Simulation summary

crystal  symmetry  method  result
C<sub>13</sub>H<sub>13</sub>BrN<sub>2</sub>O<sub>3</sub>  P-1  r²SCAN+rVV10 shifted to the HSE06 gap  static index of refraction (electronic only) 1.74; high-frequency dielectric constant 3.02; 589 nm refractive index 1.77; optical birefringence (λ → ∞) 0.201; optical birefringence at 589 nm 0.221; Abbe number (ν<sub>d</sub>) 29
Ag<sub>3</sub>CsTb<sub>2</sub>Te<sub>5</sub>  Cmcm  r²SCAN+rVV10 shifted to the HSE06 gap  static index of refraction (electronic only) 2.89; high-frequency dielectric constant 8.37; 589 nm refractive index 3.56; optical birefringence (λ → ∞) 0.162; optical birefringence at 589 nm 0.219; photon energy at which the direct absorption coefficient reaches 1 μm⁻¹ 2.08 eV
Ag<sub>3</sub>F<sub>6</sub>Ir  P2<sub>1</sub>/c  r²SCAN shifted to the HSE06 gap + SOC  static index of refraction (electronic only) 1.81; high-frequency dielectric constant 3.29; 589 nm refractive index 1.83; optical birefringence (λ → ∞) 0.023; optical birefringence at 589 nm 0.011; photon energy at which the direct absorption coefficient reaches 1 μm⁻¹ 1.78 eV
ClCs<sub>4</sub>I<sub>3</sub>  Cmmm  r²SCAN+rVV10 shifted to the HSE06 gap  static index of refraction (electronic only) 1.68; high-frequency dielectric constant 2.81; 589 nm refractive index 1.71; optical birefringence (λ → ∞) 0.003; optical birefringence at 589 nm 0.004; Abbe number (ν<sub>d</sub>) 29
As<sub>2</sub>Pr  P2<sub>1</sub>/c  r²SCAN shifted to the HSE06 gap  static index of refraction (electronic only) 4.04; high-frequency dielectric constant 16.3; 589 nm refractive index 4.23; optical birefringence (λ → ∞) 0.429; optical birefringence at 589 nm 0.411; photon energy at which the direct absorption coefficient reaches 1 μm⁻¹ 1.11 eV
MgScON  P4/mmm  r²SCAN shifted to the HSE06 gap  static index of refraction (electronic only) 2.34; high-frequency dielectric constant 5.49; 589 nm refractive index 2.78; optical birefringence (λ → ∞) 0.389; optical birefringence at 589 nm 0.926; photon energy at which the direct absorption coefficient reaches 1 μm⁻¹ 2.01 eV
C<sub>7</sub>H<sub>14</sub>BrNO  P-1  r²SCAN+rVV10 shifted to the HSE06 gap  static index of refraction (electronic only) 1.64; high-frequency dielectric constant 2.69; 589 nm refractive index 1.66; optical birefringence (λ → ∞) 0.092; optical birefringence at 589 nm 0.102; Abbe number (ν<sub>d</sub>) 44
F<sub>5</sub>Pb<sub>2</sub>Rb  Immm  r²SCAN shifted to the HSE06 gap  static index of refraction (electronic only) 1.73; high-frequency dielectric constant 2.99; 589 nm refractive index 1.76; optical birefringence (λ → ∞) 0.025; optical birefringence at 589 nm 0.029; Abbe number (ν<sub>d</sub>) 33
Br<sub>8</sub>Rb<sub>6</sub>Sr  R-3  r²SCAN+rVV10 shifted to the HSE06 gap  static index of refraction (electronic only) 1.64; high-frequency dielectric constant 2.69; 589 nm refractive index 1.66; optical birefringence (λ → ∞) 0.001; optical birefringence at 589 nm 0.001; Abbe number (ν<sub>d</sub>) 38
CoRb<sub>2</sub>S<sub>4</sub>Ti  Fddd  r²SCAN+rVV10 shifted to the HSE06 gap  static index of refraction (electronic only) 2.07; high-frequency dielectric constant 4.29; 589 nm refractive index 2.18; optical birefringence (λ → ∞) 0.307; optical birefringence at 589 nm 0.420; Abbe number (ν<sub>d</sub>) 10
Th3As2N2  C2/m  r²SCAN shifted to the HSE06 gap  static index of refraction (electronic only) 3.43; high-frequency dielectric constant 11.8; 589 nm refractive index 3.92; optical birefringence (λ → ∞) 0.389; optical birefringence at 589 nm 0.650; photon energy at which the direct absorption coefficient reaches 1 μm⁻¹ 1.37 eV
FeO<sub>6</sub>P<sub>2</sub>Rb<sub>2</sub>  C2/m  r²SCAN+U shifted to the HSE06 gap  static index of refraction (electronic only) 1.74; high-frequency dielectric constant 3.01; 589 nm refractive index 1.76; optical birefringence (λ → ∞) 0.012; optical birefringence at 589 nm 0.011; Abbe number (ν<sub>d</sub>) 49
Ca<sub>3</sub>Li<sub>4</sub>N<sub>6</sub>Si<sub>2</sub>  C2/m  r²SCAN shifted to the HSE06 gap  static index of refraction (electronic only) 2.09; high-frequency dielectric constant 4.38; 589 nm refractive index 2.16; optical birefringence (λ → ∞) 0.050; optical birefringence at 589 nm 0.072; Abbe number (ν<sub>d</sub>) 24
Ba<sub>2</sub>IrO<sub>6</sub>Sr  Fm-3m  r²SCAN shifted to the HSE06 gap  static index of refraction (electronic only) 2.29; high-frequency dielectric constant 5.23; 589 nm refractive index 2.65; photon energy at which the direct absorption coefficient reaches 1 μm⁻¹ 2.33 eV; calculated excess of the optical onset over the energy gap 0.55 eV; photon energy at which the direct absorption coefficient reaches 10 μm⁻¹ 2.42 eV
Li<sub>3</sub>S<sub>8</sub>Sc<sub>3</sub>Zr  R-3m  r²SCAN shifted to the HSE06 gap  static index of refraction (electronic only) 2.53; high-frequency dielectric constant 6.41; 589 nm refractive index 2.76; optical birefringence (λ → ∞) 0.211; optical birefringence at 589 nm 0.309; photon energy at which the direct absorption coefficient reaches 1 μm⁻¹ 2.52 eV
BCrMgO<sub>4</sub>  Pnma  r²SCAN+U shifted to the HSE06 gap  static index of refraction (electronic only) 1.84; high-frequency dielectric constant 3.40; 589 nm refractive index 1.87; optical birefringence (λ → ∞) 0.073; optical birefringence at 589 nm 0.079; Abbe number (ν<sub>d</sub>) 47